Computed values

Within HSE06-D3//r2SCAN+rVV10, SiH2(NEt2)2 adsorbed on bare wurtzite ZnO(10-10) (coverage 0.54 per nm², intact) (remark: not checked against measurements; partly dissociated, with a bond stretched by over 18%) is found to have an energy of adsorption, negative when adsorption is favorable of -3.04 eV.

Within r2SCAN on r2SCAN+rVV10 geometries, a surface O atom (bonded to 2 Al, and to Sb of the adsorbate; accepting an H bond from O; 0.1 Å above the adsorbate-free surface's top heavy atom) beside the adsorbed product of the step O-H* + Sb(NMe2)3 → O-Sb(NMe2)2* + HNMe2 on α-Al2O3 (0001) (hydroxylated, bridging OH: 15.3 nm⁻²) (coverage 0.73 per nm²) (remark: the product may have lower forms; less sure, as electrons probably drifted into a level that the hole pulls down) is found to have a QTAIM charge of O in the presence of the core hole, including the hole's charge of -0.87 e.

the reaction Ni(EtCp)* → Ni(cyclo[C(CHCH3)CHCHCHCH])* + H* on Al-terminated NiAl(100) was studied in rev-vdW-DF2 (remark: this method missed its lab check), where its activation energy (E_a) relative to the adsorbed reactant state equals 0.77 eV.

The reaction Si3H8(g) + H* → SiH3* + Si2H6(g) (exchange with a surface group; the molecule's Si atom gives one of its own H atoms to the leaving group, and takes the surface's) at a surface Si atom on H-terminated Si(001)-(2×1) under +1.5% in-plane strain (2.44 nm² cell) was studied in transition-state theory on ωB97M-V//r2SCAN+rVV10 with a CCSD(T) cluster correction (remark: not checked against measurements), where its log10 of the rate constant in s⁻¹ from the adsorbed state at 800 °C equals 3.5 and its log10 of the rate constant in s⁻¹ from the adsorbed state at 1000 °C equals 5.0.

A freestanding 0.43-nm-thick (11-20)-oriented thin film of Al3 Ir1 (No. 194) (2 atomic layers) was studied in DFT-r2SCAN, where its Fermi-level DOS per atom equals 0.378 states/(eV atom).

The band of the Si-O stretch of O bonded to Ru and Si (one mode per cell) at the reacting site before the step O-Ru(C5H5)(CO)2* + H2O → O-Ru(OH)(CO)2* + CpH (earlier: RuCpEt(CO)2 binds at O-H and loses Et as C2H6) on (101) surface of α-cristobalite SiO2 with 4.9 Q³ silanols/nm² (1.6 nm² cell) was studied in rev-vdW-DF2, where its mean internuclear distance r of the bonds taking part in the stretch equals 1.615 Å.

splitting of chemisorbed Pt(CO) into a platinum adatom and adsorbed CO on Pt(111) was studied in rev-vdW-DF2 (remark: this method puts whole depositions too far uphill), where its Δ_rE for separately adsorbed species equals 0.27 eV.

The band of the symmetric N-C stretch of CH3 bonded to N (one mode per cell) at the reacting site after the step SiMe3(NMe2) → SiMe3* + NMe2* on bare Ag(111) (1.2 nm² cell) was studied in DFT-PBEsol (remark: not checked against measurements; the product may have lower forms), where its per-cell infrared absorption intensity for light polarized normal to the surface equals 11 km/mol.

Within r2SCAN+rVV10, the etch step *Zr + *NH2 + HF(g) → *Zr-F + NH3(g) (HF turning NH2 into NH3; once the site has reacted with 2 HF) on (100)-oriented ZrN with a clean surface (1.36 nm² cell) (remark: not checked against measurements; other bonds change too) is found to have a lowest reaction energy found among the sites, separated reactants to separated products of -0.64 eV.

Ru(acac)2 + O → Ru(acac) + CH3C(O)2CHC(CH3)O, all adsorbed on Ru(10-11) (acac: acetylacetonate) was studied in r2SCAN+rVV10//rev-vdW-DF2 (remark: this method puts whole depositions too far uphill; close to its periodic image, so may depend on the cell's size), where its Δ_rE for separately adsorbed species equals 0.38 eV.

Within rev-vdW-DF2, Ru(chd)(CO)3 adsorbed on Al-terminated RuAl(100) precovered with 22.3 Ru per nm² (1.61 nm² cell, chd: 1,3-cyclohexadiene) (remark: this method missed its lab check on clean surfaces; the surface itself rearranges; the layer rearranges into a higher form than its reference, and a lower one may exist; an adsorbate's ring lies on the surface, and has nearly left its metal; it may split as it lands; the search may have missed a lower arrangement of the layer; it binds differently on the clean surface) is found to have a change in adsorption energy relative to the clean surface (positive = weaker binding) of -4.17 eV.

Within DFT-HSE06, the complex formed by zirconium-site titanium and zirconium-site gallium (Ti_Zr–Ga_Zr) in monoclinic zirconium(IV) oxide (charge 0, spin 1/2, about C1 symmetry, nucleus: O with 3 Zr at 2.05 to 2.15 Å, 2.66 Å from the atom with the most spin) (remark: a lower, rearranged state exists) is found to have an isotropic ¹⁷O hyperfine constant A_iso of -3.71 MHz, a ¹⁷O anisotropic HFCC A_aniso (A∥ = A_iso + 2A_aniso) of -4.19 MHz, an electric quadrupole interaction constant eQV_zz/h of O-17 of -0.89 MHz, an asymmetry parameter of the electric-field-gradient (EFG) tensor of 0.21, a net spin within the atom's Voronoi cell of 0.021 electrons and a s-orbital spin population in the atom's PAW sphere of 0.001 electrons.

Li on Ga's site next to interstitial H in β-Ga2O3 (C2/m) (charge +1, spin 1, on the Ga site with 4 O at a mean 1.84 Å, about Cs symmetry, nucleus: Ga with 4 O at 1.83 to 1.86 Å, 3.26 Å from the atom with the most spin, mean of 2 alike) was studied in DFT-HSE06 (remark: the isotropic part lacks core polarization), where its smallest-magnitude principal value of the ⁶⁹Ga hyperfine tensor equals -9.24 MHz, its gallium-69 hyperfine parameter along the principal axis of second-strongest coupling equals -10.0 MHz and its principal value of A(⁶⁹Ga) with the greatest magnitude equals -10.1 MHz.

Within r2SCAN+rVV10, a free-standing ZrO2 slab (parent phase: monoclinic P21/c, orientation: (001), cation layers: 6) (2×1 cell, bare, doped with 2 Sm for Zr and 1 O vacancy per 54 Å² cell, dopants in the second cation layer) (remark: not checked against measurements; includes a lasting rearrangement of the host) is found to have an average effective coordination number of Sm of 6.2, a mean distance from Sm to its bonded neighbours of 2.352 Å, a mean Bader charge q_B of samarium of 2.17 e, a min. Sm–Sm pair distance of 4.76 Å, a separation of the closest Sm–V_O pair of 2.03 Å and an average change in host bond vectors far from the dopant sites of 0.02 Å.

an O-vacancy–H complex near the interface of non-crystalline Al2O3 on SnO(001) (2.7 Å into the SnO from interface 1) was studied in HSE06+D3(BJ) (remark: one site in one model; includes a wider rearrangement of the stack; the passivant doesn't stay bonded at the defect; an unsure charge correction; its depth differs with its charge; not checked against measurements), where its binding energy of H relative to an interstitial H 5.3 Å into the SnO, E_F at the VBM of SnO (positive = bound) equals 1.66 eV, its binding energy of H (positive for bound) referenced to the H interstitial 5.3 Å deep in SnO, E_F at midgap of SnO equals 1.66 eV and its binding energy (positive if bound) relative to interstitial H 5.3 Å into the SnO, Fermi level at the CBM of SnO equals 1.66 eV.

The reaction HF(g) → HF(surface, split or whole) on (001) surface of anatase TiO2, initially clean, following adsorption of 3.1 HF nm⁻² (1.28 nm² cell) was studied in rev-vdW-DF2//r2SCAN+rVV10 (remark: not checked against measurements; a rebuilt layer, which a real surface needn't reach; the starting surface has a lower form), where its mean reaction energy between zero coverage and this coverage equals -2.01 eV and its ΔE_r averaged over the coverage interval starting at 1.6 nm⁻² and ending at this coverage equals -1.66 eV.

Within PBEsol on HSE06 geometries, interstitial Ti in zinc-blende GaAs (F-43m) (charge +2, spin 1, about C3v symmetry, nucleus: Ga with 4 As at 2.36 to 2.53 Å and 1 Ti at 2.71 Å, 2.71 Å from the atom with the most spin) (remark: the isotropic part lacks core polarization) is found to have a Fermi contact term for ⁶⁹Ga of -13.3 MHz and a b(⁶⁹Ga) (axial hf term, A∥ = a + 2b) of 0.01 MHz.

Within r2SCAN-D4//rev-vdW-DF2, solid Os(C18H30)(cod) (C18H30 has SMILES CCc1c(CC)c(CC)c(CC)c(CC)c1CC) (molecular crystal, space group P-1, 2 formula units per primitive cell, hypothetical packing copied from the Ru analogue) (remark: the same calculation in rev-vdW-DF2 missed its lab check on differences between like compounds) is found to have a magnitude of the static lattice energy (vibrations neglected) of 131.4 kJ/mol, an enthalpy of sublimation at 298 K, estimated as the static sublimation energy minus 2RT of 126.4 kJ/mol and a ΔE_disp (D4 part of the static sublimation energy) of 94.6 kJ/mol.

H2 adsorbed on Al/Co-terminated CoAl(110) precovered with 7.7 CH3 per nm² (0.91 nm² cell) was studied in optB88-vdW//rev-vdW-DF2 (remark: the same calculation in rev-vdW-DF2 missed its lab check on clean surfaces; it may split as it lands; an adsorbed state may be short-lived), where its change in adsorption energy relative to the clean surface (positive = weaker binding) equals -0.03 eV.

Within DFT-HSE06, aluminum-site carbon (C_Al) in wurtzite aluminium nitride (No. 186) (net spin 0 μB at charge -1 and 1 μB at charge -2, in a metastable form at charge -1) (remark: it has rearranged away from the named sites; one charge is never the lowest (negative U); one vibration describes it poorly; from an extrapolated curve; such values missed their lab check) is found to have a Huang–Rhys factor for lattice relaxation after the charge-state change -1 → -2, evaluated in charge state -2 of 62.

A surface Y atom (bonded to 5 O and F, and to Cl of the adsorbate; 1.4 Å below the adsorbate-free surface's top heavy atom; one of 2 alike) beside reacted MoO2Cl2 (split into ClMoO2 (on O and Y) and Cl (on Y)) on fluorinated bixbyite Y2O3(111), with 3.1 bridging F per nm² (coverage 0.52 per nm²) was studied in r2SCAN ΔSCF on r2SCAN+rVV10 geometries (remark: its lab check passed, but had no case like this; other products may be lower; less sure for a transition metal in a compound), where its ΔE_B(Y 3d5/2) relative to the substrate line equals 0.67 eV, its initial-state contribution to the substrate-referenced yttrium 3d5/2 binding-energy shift equals 0.68 eV and its screening component of the substrate-referenced yttrium 3d5/2 binding-energy shift equals -0.01 eV.

a bilayer of GaSe-type GaInS2 (S-Ga-In-S from the bottom) on PtSe2 with its upper layer shifted 7/12 of the cell's long diagonal from AbC CaaC stacking (sites lettered from the bottom, anions in capitals, strained to a common lattice, AbC AbbA is at 1/3) was studied in r2SCAN+rVV10 (remark: not checked against measurements), where its energy relative to AbC AbbA stacking equals 10.89 meV per unit cell, its vertical distance between the nearest atomic planes of adjacent layers equals 3.230 Å and its dipole potential step (upper vacuum relative to lower vacuum) equals -352.6 mV.

Within optB88-vdW//rev-vdW-DF2, SiH4(a) + I(a) → SiH3(a) + HI(a) on Mo5Si3(110) (Si-terminated) (remark: the same calculation in rev-vdW-DF2 missed its lab check; the barrier may be too low, as DFT didn't follow the whole path; a much lower path may exist) is found to have a reaction barrier referenced to the separately adsorbed reactants of 2.30 eV.

Within DFT-r2SCAN, wurtzite ZnO with Mn on 4.17% of the cation sites (stress-free, one quasi-random Zn46Mn2O48 cell) (remark: not checked against measurements; the gap is narrow, which makes responses unsure) is found to have a static relative permittivity ε_r normal to c at constant strain of 9.08 and a low-frequency dielectric constant for E ∥ c, clamped cell of 9.90.

Within LAK on r2SCAN geometries, an O atom (bonded to 1 In and 2 Ga; 3.19 Å from the defect) at an O vacancy (charge 0; the missing O was bonded to 2 Ga; nearest metals Ga at 1.6 Å, Ga at 1.7 Å, Ga at 2.6 Å, In at 3.3 Å and In at 3.5 Å) in a-In-Ga-O (cation ratio In:Ga = 1:2) (remark: such values missed their lab check; a learned potential made the glass) is found to have a nuclear quadrupole coupling constant C_Q of ¹⁷O of 4.83 MHz.

hydrolytic cleavage of the germanium–silicon bond of the SiGe model compound GeH2(OH)-SiH3 by H3O⁺ in aqueous acid (3 further explicit waters, etchant at 1 mol/L, direct path with no adduct) was studied in ωB97M-V/C-PCM//B3LYP-D4 (remark: this method missed its lab check; probably too high, as the hydronium must stay beside the bond), where its Gibbs free energy of the reactant complex relative to the separated reactants at 25 °C equals 19.4 kJ/mol, its transition-state free energy at 25 °C for germanium–oxygen bond formation, germanium–silicon bond cleavage and 4 hydrogen transfers, referenced to infinitely separated reactants equals 213.0 kJ/mol and its relative Gibbs energy of the post-reaction complex (25 °C, separated reactants as zero) equals 12.7 kJ/mol.

the wet-etch step in which H3PO4 in water breaks the In-O bond of the In2O3 cluster model InF2(H2O)-OIn(OH)2(H2O) (3 further explicit waters, etchant at 1 mol/L, a path on which the metal first binds the new group) was studied in LC-ωPBE-D3(BJ)/SMD//B3LYP-D4 (remark: this method missed its lab check; the metal has fewer neighbors than in many solids, so may react far more easily than its film; the metal may hold too few waters; ωB97M-V's barriers on metals are below measured ones; forms with a further bridge, which can be much lower, were left out), where its ΔG‡ at 25 °C (maximum rise in G from the reactants or any prior on- or off-path minimum) equals 32.2 kJ/mol and its base-10 logarithm of the per-bond Eyring rate in s⁻¹ at 25 °C and an etchant concentration of 1 mol L⁻¹ equals 7.1.

Ge3N4 (P63/m) (β-Si3N4-type structure, in tension along [10-10], other stresses relaxed) was studied in DFT-r2SCAN (remark: past the peak, where the crystal may have given way), where its E_strain at tensile strain ε = 23.1% equals 419.3 meV atom⁻¹.

The complex formed by interstitial carbon and silicon-site titanium (C_i–Ti_Si) in 4H-carborundum (No. 186) (4H polytype, charge +1, spin 1/2, on the quasi-cubic site of Si, about Cs symmetry, nucleus: Ti with 6 C at 1.98 to 2.59 Å, part of the defect, 2.31 Å from the atom with the most spin) was studied in DD-PBE0 on HSE06 geometries (remark: transition-metal guests' couplings missed their lab check; this charge is never the stable one; much of the isotropic part may be the PAW potential's error; the orbital term is left out, and may be large), where its ⁴⁷Ti Fermi contact term a_iso equals 15.1 MHz.

the gas-phase dissociative ionization e⁻ + Si(GeH3)(NMe2)3 → Si(GeH3)(NMe2)2 + NMe2⁺ (rearranged) + 2 e⁻ was studied in r2SCAN-D4//ωB97X-D3(BJ) (remark: not checked against measurements), where its thermochemical onset at 0 K equals 9.58 eV.

Within DD-r2SCAN, the complex formed by an oxygen vacancy and hafnium-site lanthanum (V_O–La_Hf) in hafnon (hafnium(IV) silicate) (in its lowest form at each charge) (remark: not checked against measurements) is found to have a P_min (q = +1, E_F at VBM), lowest principal value of the elastic dipole tensor P_ij (P > 0 for expansion) of 17.1 eV, a middle principal elastic dipole moment at charge +1, Fermi level at VBM (sign convention: positive expands the crystal) of 18.2 eV and a highest principal component of the elastic dipole tensor, P_max (charge state +1, Fermi level at the valence band maximum, positive for expansion of the host) of 31.0 eV.

Within DFT-r2SCAN, a Ga atom (bonded to 5 O; to 4 O without the defect; 2.40 Å from the defect) at interstitial H (charge +1; as a hydroxyl; nearest metals Ga at 2.3 Å, Ga at 2.4 Å, Ga at 2.6 Å, Ga at 3.3 Å and Ga at 3.3 Å) in a-Ga-Zn-O (cation ratio Ga:Zn = 2:1) (remark: not checked against measurements; a learned potential made the glass; without the cell's charged background, about 0.2 eV higher per unit of positive charge; with the core hole its sign may differ) is found to have a Ga 1s XPS binding energy shift (initial-state approximation) referenced to the mean of all Ga sites in the defect-free film of -0.02 eV and a Ga 1s binding energy shift in the initial-state approximation, relative to the same atom without the defect of 0.07 eV.